Computed values

| crystal | symmetry | system | functional | calculated direct band gap [eV] |
|---|---|---|---|---|
| Mg14Si5O24 | Pbam | -1% biaxial strain in the (001) plane | HISS | 8.096 |